Task: estimate the r2SCAN+SOC result for the (101) Pd$_{4}$Te surface (#114) (7.9 Å thick film).
Answer: average DOS within approximately ±0.2 eV of the Fermi level 0.727 states/eV per atom

Q: What does DFT-r2SCAN give for the (11$\bar{2}$0) Zn$_{3}$CdSe$_{2}$Te$_{2}$ surface (#156) (10.5 Å thick film)?
A: The ionization energy is 5.53 eV.

Q: What does DFT-PBEsol give for the (001) RbO$_{4}$I surface (#88) (9.7 Å thick film)?
A: The surface energy γ is 0.14 J/m2.

Q: What does HISS give for the (100) In$_{2}$ZnGeN$_{4}$ surface (#121) (11.9 Å thick film)?
A: The electron affinity (EA) is 5.95 eV.

Q: What does DFT (LDA) give for the (001) RhMg$_{2}$Sr surface (#63) (12.0 Å thick film)?
A: The average DOS within approximately ±0.2 eV of the Fermi level is 0.440 states/eV per atom.

Q: What does DFT (LDA) give for a (0001) film of Ru$_{2}$Mo (~13 Å thick, outermost Ru replaced by Fe)?
A: The average DOS within approximately ±0.2 eV of the Fermi level is 1.419 states/eV per atom, the DOS spin polarization near E$_{F}$ is -39.53 % and the largest local spin magnetic moment μ$_{spin}$ is 2.195 μ_B.

Task: estimate the PBEsol+DMFT result for the (010) CoZrGe surface (#62) (7.8 Å thick film).
Answer: calculated bandgap 0.00 eV

Task: estimate the PBE0 result for GeSiN$_{2}$O (#9).
Answer: calculated widest DOS gap near the Fermi level E$_{F}$ 6.306 eV and calculated occupied-unoccupied gap 6.306 eV